rev-vdW-DF2 run on reaction Ru(acac)2(CO)2* + H* → Ru(acac)(CO)2* + Hacac* on Ru(0001), Hacac: acetylacetone (enol), acac: acetylacetonate (remark: this method puts whole depositions too far uphill) finished: ΔrE for separately adsorbed species = -1.14 eV
optB88-vdW//rev-vdW-DF2 run on N2(ads) → 2 N(ads) on Mo(110) covered with 5.3 CN nm⁻², 1.12 nm² surface supercell (remark: not checked against measurements; the layer rearranges into a higher form than its reference, and a lower one may exist) finished: ΔrE for separately adsorbed species = -2.04 eV